Calculated properties

| Crystal | Symmetry | System | Method | Remark | Result |
|---|---|---|---|---|---|
| rhombohedral CeRbS2 | R-3m, #166 | - | EV93 | - | magnetization M 0.2 Bohr magnetons per atom |
| CdSn4Se5 | I4/mmm | (100) surface, 8.4 Å film | SCAN+rVV10 | - | calculated minimum vertical band gap 1.073 eV |
| (010) orthorhombic CrHfSi surface | Pnma, #62 | 5.1 Å film | PBEsol | doubtful | magnetization M 0.5 Bohr magnetons per atom |
| monoclinic ReTl2Cl2Br4 | C2/m, #12 | - | SevenNet-0 (machine-learned potential) | not the ground state; doubtful: it relaxed to a cell whose proportions differ from the given one's by over 8%; without LO-TO splitting | highest-frequency Γ mode without LO–TO splitting 267 cm-1 |
| tetragonal InZn3Ag4Sr2 | P-4m2, #115 | - | r2SCAN | - | lattice parameter a 4.437 Å; cell parameter along the c axis 11.43 Å |
| monoclinic NbAlSc2O7 | Cm, #8 | - | vdW-DF3-opt1 | doubtful | me* 2.17 m_0 |
| (11-20) rhombohedral TiZrC2 surface | R-3m, #166 | 8.0 Å film | HSE06 | - | average DOS within approximately ±0.2 eV of the Fermi level 0.252 states/eV per atom |
| monoclinic Al4Sc4GaYN10 | C2, #5 | - | r2SCAN | - | average distance from Y to its 6 nearest neighbors 2.299 Å; average distance from Ga to its 6 nearest neighbors 2.175 Å |